First-principles data

* silicon monolayer on germanium (001)-(2×1), hydrogen-passivated away from the reaction site, reaction Cl* + H* → HCl(g) (recombinative desorption; both atoms leave one Si atom) with both atoms from the first of two neighbouring top atoms that aren't dimerised (SiH-Cl and SiH-H), 2.56 nm² cell: r2SCAN+rVV10 (remark: not checked against measurements) ΔE_rxn (separated products) 2.54 eV, reaction energy ΔE before by-product desorption, products adsorbed 2.28 eV, product desorption energy 0.27 eV
* restructured amorphous Ta2O5 surface bearing OH groups following uptake of 1.6 HF per nm², 1.27 nm² cell: r2SCAN+rVV10 (remark: one patch of a glass that a learned potential made) Bader charge state (average net charge) of newly added H attached to 1 O 0.64 e, r(H-O), average bond length for added H atoms bonded to 1 O 0.974 Å
* (338)[1-10] symmetric tilt grain boundary in WSi2 with the C11b structure: DFT (PBEsol) (remark: not checked against measurements; a lower structure may exist) work of separation, W_sep 3.66 J/m²
* gas-phase reaction ZrCl(OH)3 → ZrCl(OH)2 + OH: PBE0-D3(BJ) (remark: not checked against measurements) BDE_298 508.2 kJ/mol, ΔS_rxn at 298 K and 1 bar 142 J/(mol K)
* ordinary near-interface As–As bond in Al2O3/In0.5Ga0.5As(001) (As-terminated substrate), 1.2 Å into the In0.5Ga0.5As from interface 2, the lower As-terminated (001) face of In0.5Ga0.5As against Al2O3, total charge 0, reaction: As-As + H2 → As-H + H-As: DFT (r2SCAN) (remark: one path at one site in one model; a higher saddle may be missing; more than one step, with one saddle converged; only H's modes are counted; not checked against measurements) zero-point energy of the transition state minus that of the reactant state, with hydrogen -0.017 eV, zero-point vibrational energy (ZPVE) correction to the forward barrier height, deuterium case -0.012 eV, ΔE_ZPE,rev (H) -0.051 eV, zero-point energy correction to the reverse barrier for deuterium -0.036 eV, ZPE correction to the reaction energy (H) 0.033 eV, ΔE_ZPE (reaction, D) 0.024 eV
* otherwise hydrogen-covered GaN(0001) surface, reaction InCH3(g) + NH2* → NH(InH(CH3))* (insertion in a surface bond) at a surface Ga atom, H on three top atoms in four, a neighbouring Ga bears H, 1.05 nm² cell: rev-vdW-DF2//r2SCAN+rVV10 (remark: not checked against measurements; the surface rearranged as it relaxed) ΔE_ads before reaction (negative if bound) -2.33 eV, reaction energy ΔE, separated reactants → product -1.10 eV
* hydroxylated m-ZrO2(-111) with 4.5 bridging OH/nm², tetrakis(tert-butoxo)hafnium adsorbed, 1.33 nm² cell: r2SCAN+rVV10 (remark: not checked against measurements; includes a rearrangement of the surface) molecular adsorption energy, E(surface + molecule) − E(surface) − E(molecule) -2.63 eV
* InGaZnO4 (P2/m), (N_O + Si_Ga) complex, Ga and Zn ordered in rows, charge 0, on the O site with 2 Ga at 1.90 Å and 2 Zn at 1.99 to 2.34 Å: DFT (r2SCAN) (remark: such values missed their lab check) O 1s binding energy shift from the defect-free crystal in the initial-state approximation, for one atom 3.4 Å from the defect centre (lower value of 2 site types at this distance) -0.33 eV, initial-state O 1s core-level shift (CLS, binding-energy scale) from pristine bulk for one atom in the shell 3.4 Å from the defect center, higher in value of the shell's 2 site classes -0.12 eV, O 1s EB(defective) − EB(pristine) in the initial-state picture for an atom 3.6 Å from the defect centre -0.32 eV, O 1s EB(defective) − EB(pristine) in the initial-state picture for an atom 4.6 Å from the defect centre -0.27 eV